DFT results

| Crystal | System | Functional | Remark | r(Mo-F) at the TS, bond formed [angstrom] | Mo–F separation at the saddle point (shortest of 3 bonds broken in the reaction) [angstrom] | Mo–F separation at the saddle point (longest of 3 bonds broken in the reaction) [angstrom] | Lower limit of the imaginary vibrational frequency at the transition state [cm^-1] |
|---|---|---|---|---|---|---|---|
| Mo(110) with a terrace F density of 0.9 per nm² | etch step *MoF3 + *F → MoF4(g) (the Mo is an adatom, and takes F from the terrace), 1.12 nm^2 surface supercell | r²SCAN+rVV10 | a structure isn't fully relaxed | 2.72 | 2.18 | 2.43 | 54 |